HfWO5 (space group Pm) / LAK (remark: doubtful: it includes the strain energy of another functional's geometry) / ΔEf -2.94 eV atom⁻¹
AlWCO (space group P3m1) / r²SCAN (remark: doubtful: it includes the strain energy of another functional's geometry) / ΔEf -0.79 eV atom⁻¹
monoclinic ScIn₂AlN₄ (space group Cm) / PBE+D2 (remark: doubtful: it includes the strain energy of another functional's geometry) / ΔEf -0.75 eV atom⁻¹
rhombohedral magnesium zirconate (space group R3c) / GGA-PBE / ΔEf -3.13 eV atom⁻¹
hexagonal lithium gallate (space group P6₃/mmc) / GGA-PBE / ΔEf -1.78 eV atom⁻¹
rhombohedral InAlO₃ (space group R3c) / r²SCAN / ΔEf -2.52 eV atom⁻¹
InB3Sb4 (space group Pm) / revPBE (remark: doubtful: it includes the strain energy of another functional's geometry) / ΔEf 0.50 eV atom⁻¹
rhombohedral BiIn₂GaO₆ (space group R3) / r²SCAN (remark: doubtful: it includes the strain energy of another functional's geometry) / ΔEf -1.67 eV atom⁻¹
orthorhombic HoNi₂Zn (space group Pnma) / GGA-PBE / ΔEf -0.36 eV atom⁻¹
cubic MnCo₂ (space group Fd3̄m) / PET-OMat-S (machine-learned potential) / ΔEf 0.04 eV atom⁻¹
Mg2CdWTe6 (space group Imm2) / GGA-PBEsol / ΔEf -0.05 eV atom⁻¹
rhombohedral Li₄AgCuAs₂ (space group R3m) / PBE+D3(BJ) (remark: doubtful: it includes the strain energy of another functional's geometry) / ΔEf -0.51 eV atom⁻¹